[r2SCAN meta-GGA] Au3Cu3PdSn5 (Cm): density of states within about 0.4 eV of the Fermi level = 0.360 states/eV per atom
[DFT (PBEsol)] P2Pd8Zn3 (Cmmm): calculated band gap = 0.00 eV
[HSE06+D3(BJ)] MoOCl4 (I4): calculated widest gap near the Fermi level = 2.305 eV, calculated gap between filled and empty levels = 2.305 eV
[vdW-DF3-opt1] Au4Y2Zn5 (Fmmm), Au_Zn^0 (site 3 of 3), 33-atom cell: density of states within about 0.4 eV of the Fermi level = 0.384 states/eV per atom
[r2SCAN meta-GGA] Ga3Mg2Ni (Cmcm), (010) surface plane, 4.2 Å film: work function = 3.96 eV
[HSE06 hybrid DFT] AlIn3Sb4 (C2), v_Al^0, 48-atom cell (remark: doubtful: the k-mesh, or the interpolation on it, may be too coarse): calculated widest gap near the Fermi level = 0.574 eV
[r2SCAN meta-GGA] Cr4Mo2V3 (P-3m1): density of states within about 0.2 eV of the Fermi level = 0.524 states/eV per atom
[DFT-LDA] MoNi8V (P4/m) (remark: doubtful: it includes the strain energy of another functional's geometry): energy of mixing from MoNi4 and VNi4 in the I4/m structure = 0.973 meV/atom
[HSE06+D3(BJ)] Ta2TiPt2Se10 (Cm), sheet, 1 layer (remark: doubtful: it includes the strain energy of another functional's geometry): formation energy = -0.58 eV/atom
[HSE12s] N8NbTa7 (P-6m2): volume = 10.4 Å³/atom
[DFT (PBEsol)] CoGeHf (Pnma), (001) surface plane, 7.1 Å film: calculated band gap = 0.00 eV
[DFT (PBEsol)] Co2MnNi2Pt3 (Cm): formation energy = -0.10 eV/atom
[MS0] HfP4V6 (P-6m2), neutral antisite vanadium on the P sublattice (9-fold site), 33-atom cell, from the pure elements (remark: doubtful: it includes the strain energy of another functional's geometry): formation energy = 4.20 eV
[PET-OMAD-S (machine-learned potential)] Ba4SeTe3 (Cmmm): bulk modulus = 32 GPa
[SOGGA] Cu3Ir2 (R-3m), (10-11) surface plane, 4.6 Å film: work function = 4.95 eV
[r2SCAN meta-GGA] I2RbTl (R3m): mean electron effective mass = 0.39 m_e
[DFT (PBEsol)] Cr2Hf2C3 (P-1), Co substituting for Cr, 1 in 10: lattice constant a = 3.083 Å, lattice constant b = 5.181 Å, lattice constant c = 5.529 Å, mean distance from the doped site to its 4 nearest neighbours = 1.967 Å, change in volume per atom = -0.220 %
[HSE06 hybrid DFT] As2SSc4Se (P2/m), N_i^0, 32-atom cell, from the pure elements (remark: doubtful: it includes the strain energy of another functional's geometry): formation energy = 0.68 eV
[DFT-LDA] Mg7In (C2/m), neutral N interstitial, 32-atom cell, Mg-rich (remark: doubtful: it includes the strain energy of another functional's geometry): formation energy = -1.57 eV
[DFT-LDA] HfPd4In3 (I4/mmm), (100) surface, 11.6 Å film: calculated band gap = 0.00 eV
[DFT (PBEsol)] Ag4Hg2Sn2Se3S5 (P1): energy of mixing from Ag2HgSnSe4 and Ag2HgSnS4 in the Pmn21 structure = 0.486 meV/atom
[SCAN+rVV10] CrCsH6MgRb (P3m1): net magnetic moment = 0.20 μB/atom
[HSE06 hybrid DFT] TiIrPt (P63/mmc) (remark: doubtful: it includes the strain energy of another functional's geometry): formation energy = -0.91 eV/atom
[HSEsol] VCo3 (Pm-3m), Pb substituting for Co, 1 in 24: density of states within about 0.4 eV of the Fermi level = 0.377 states/eV per atom
[DFT (PBEsol)] Cu7LaO12 (Im-3): density of states within about 0.4 eV of the Fermi level = 0.464 states/eV per atom
[HSE06 hybrid DFT] AlGa3N4 (Pmm2): lattice constant a = 3.157 Å, lattice constant b = 6.315 Å, lattice constant c = 4.460 Å
[OFR2] La2PTe (R-3m), neutral H interstitial, 28-atom cell: density of states within about 0.4 eV of the Fermi level = 0.390 states/eV per atom
[r2SCAN meta-GGA] 1T-titanium(IV) sulfide (P-3m1), Co_Ti, 1 in 9 (remark: doubtful: it includes the strain energy of another functional's geometry): substitution energy = 4.13 eV
[DFT (PBEsol)] Ni3Se4Te2 (C2/m), (110) surface plane, 7.2 Å film: density of states within about 0.2 eV of the Fermi level = 0.577 states/eV per atom
[r²SCAN+rVV10] β-selenium(IV) oxide (Pmc2_1), Fe_Se (site 1 of 2), 25% Fe: lattice constant a = 5.201 Å, lattice constant b = 4.570 Å, lattice constant c = 7.032 Å, mean distance from the doped site to its 3 nearest neighbours = 1.775 Å, change in volume per atom = -2.368 %
[DFT (PBEsol)] In2NSc6 (Fm-3m): volume = 19.6 Å³/atom
[PET-OMat-S (machine-learned potential)] LaNi2GeN (C2/c), neutral Ge vacancy, 30-atom cell, from the pure elements: formation energy = 2.53 eV